## LaYI6 [R3]
PBE+D3(BJ) results
bulk modulus: 10 GPa